Calculated properties

At the transition-state theory on r2SCAN+rVV10 level, the reaction O-H* + Hf(NMe2)4 → O-Hf(NMe2)3* + HNMe2 (Hf(NMe2)4 = tetrakis(dimethylamido)hafnium) at a full inhibitor layer of ethanol (bound by EtOH + OH* → C2H5O* + H2O; 3.4 per nm²) on a-MoO3 surface (4.1 OH nm⁻²) representing the native oxide of molybdenum (1.46 nm² slab cell, gas phase at 10 Pa) (remark: not checked against measurements; a structure isn't fully relaxed; from a constrained structure, not a true saddle; may be too low, as electrons probably enter the slab's coarsely sampled conduction band; one patch of a glass that a learned potential made; with estimated vibrations) shows a log10 of the site-normalized net reaction rate in s⁻¹ at 150 °C, with competing channels neglected of 2.6, a log10 of the site-normalized net reaction rate in s⁻¹ at 250 °C, with competing channels neglected of 3.9 and a log10 of the site-normalized net reaction rate in s⁻¹ at 350 °C, with competing channels neglected of 3.6.

According to r2SCAN+rVV10//rev-vdW-DF2, atomic F adsorbed on Ru/Si-terminated CsCl-type RuSi(110) (remark: the same calculation in rev-vdW-DF2 missed its lab check) has an adsorbate binding energy (negative = attractive) of -4.51 eV and a formation energy referenced to gas-phase HF and H2 of -0.84 eV.

At the rev-vdW-DF2 level, the decomposition of CH3Cl* into CH3* and Cl* over Si/Ti-terminated TiSi2(131) in the C54 phase (lattice constants ordered a < b < c) (remark: this method missed its lab check) shows an activation barrier relative to the adsorbed reactant of 0.58 eV and a TS energy vs. gas-phase reactant of -0.36 eV.

According to r²SCAN, the polar Pca2₁ phase of ZrO2 with 6.25 cat.% Sc and compensating vacancies on 1.56% of O sites (ε_biax = -3%, (111) film, one Zr30Sc2O63 SQS, monodomain, axes: 1 long, 3 along P (P = 0 in fluorite)) (remark: not checked against measurements) has a piezoelectric stress coefficient e33 of -2.10 C/m², a piezoelectric stress coefficient e31 of -0.74 C/m², a piezoelectric stress coefficient e32 of -2.11 C/m², a piezoelectric stress coefficient e15 of -0.06 C/m² and a piezoelectric stress coefficient e24 of 0.82 C/m².